Computed values

alpha-Ti3AlC2, +4.5% [1-100]/[0001] shear strain
functional: r2SCAN+D3(BJ)
N(E) within ~0.4 eV of EF: 0.296 states/eV per atom
E(ε) − E(0): 10.55 meV/atom
shearing stress (τ): 5.965 GPa

YInF6 (space group R-3)
functional: DFT (PBEsol)
B0: 3 GPa